crystal & symmetry & system & method & remark & result \\
\hline
m-hafnium oxide & - & substitutional magnesium on the hafnium site, total spin moment of 0 μB in the 0 charge state and 1 μB in the -1 charge state & DD-r²SCAN & one charge is never the lowest (negative U); one vibration describes it poorly; from an extrapolated curve; such values missed their lab check & SHR in charge state 0, from the geometry of charge state -1 34 \\
alpha-quartz SiO2 & P3221 & Sb on Si's site, net spin 0 μB at charge +1 and 1 μB at charge 0 & HISS & one vibration describes it poorly; such values missed their lab check & SHR in charge state +1, from the geometry of charge state 0 88; ħΩ (charge +1, +1/0 configuration coordinate) 23 meV; SHR in charge state 0, from the geometry of charge state +1 59; ħΩ (charge 0, +1/0 configuration coordinate) 28 meV; luminescence band width at 0 K for capture of a hole by the defect with charge 0 0.65 eV \\
α-gallium nitride & - & defect pair of a nitrogen-site vacancy and substitutional scandium on the gallium site, M_tot = 0 μ_B at q = +3, M_tot = 1 μ_B at q = +2, metastable state at q = +2 & HSE06 hybrid DFT & the pair isn't bound at some charges; one vibration describes it poorly; such values missed their lab check & SHR in charge state +3, from the geometry of charge state +2 32; ħΩ (charge +3, +3/+2 configuration coordinate) 27 meV; SHR in charge state +2, from the geometry of charge state +3 44; ħΩ (charge +2, +3/+2 configuration coordinate) 22 meV; photoluminescence linewidth at 0 K for recombination of a conduction-band electron with the defect in charge state +3 0.34 eV \\
alpha-alumina & R-3c & iridium in an interstitial position, total spin moment of 0 μB in the -1 charge state and 1 μB in the -2 charge state & HISS & the same atoms are lower as another defect; one vibration describes it poorly; from an extrapolated curve; such values missed their lab check & SHR in charge state -2, from the geometry of charge state -1 88 \\
silicon-I & - & defect pair of hydrogen in an interstitial position and iron in an interstitial position, M_tot = 2 μ_B at q = +1, M_tot = 3 μ_B at q = 0, metastable state at q = 0 & DD-r²SCAN & one vibration describes it poorly; from an extrapolated curve; such values missed their lab check & SHR in charge state 0, from the geometry of charge state +1 12 \\
InGaZnO4 (IGZO) & P2/m & defect pair of interstitial oxygen and hydrogen in an interstitial position, ordered cations, spin moment of 0 μB in the +1 charge state and 1 μB in the 0 charge state, with the +1 state in a metastable geometry & HSE06 hybrid DFT & a lower electronic state was found; one charge is never the lowest (negative U); one vibration describes it poorly; such values missed their lab check & SHR in charge state +1, from the geometry of charge state 0 67; ħΩ (charge +1, +1/0 configuration coordinate) 45 meV; ħΩ (charge 0, +1/0 configuration coordinate) 29 meV \\
m-zirconia & - & zirconium-site vacancy, total spin moment of 0 μB in the 0 charge state and 1 μB in the -1 charge state & r2SCAN meta-GGA & a lower electronic state was found; one vibration describes it poorly; from an extrapolated curve; such values missed their lab check & SHR in charge state -1, from the geometry of charge state 0 120 \\
β-silicon nitride & P63/m & substitutional rhodium on the silicon site, M_tot = 1 μ_B at q = -2, M_tot = 0 μ_B at q = -3, metastable state at q = -2 & HSE06 hybrid DFT & one charge is never the lowest (negative U); the spin is unsure; a lower electronic state was found; one vibration describes it poorly; such values missed their lab check & SHR in charge state -2, from the geometry of charge state -3 49; ħΩ (charge -2, -2/-3 configuration coordinate) 34 meV; SHR in charge state -3, from the geometry of charge state -2 27; ħΩ (charge -3, -2/-3 configuration coordinate) 42 meV \\
hexagonal lanthanum oxide & P-3m1 & substitutional zinc on the lanthanum site, total spin moment of 0 μB in the -1 charge state and 1 μB in the -2 charge state & r2SCAN meta-GGA & one charge is never the lowest (negative U); one vibration describes it poorly; such values missed their lab check & SHR in charge state -1, from the geometry of charge state -2 49; ħΩ (charge -1, -1/-2 configuration coordinate) 27 meV; ħΩ (charge -2, -1/-2 configuration coordinate) 17 meV \\
monoclinic gallium oxide & - & carbon in an interstitial position, M_tot = 1 μ_B at q = +3, M_tot = 0 μ_B at q = +2, metastable state at q = +2 & r2SCAN meta-GGA & one charge is never the lowest (negative U); one vibration describes it poorly; such values missed their lab check & SHR in charge state +3, from the geometry of charge state +2 55; ħΩ (charge +3, +3/+2 configuration coordinate) 31 meV; ħΩ (charge +2, +3/+2 configuration coordinate) 38 meV \\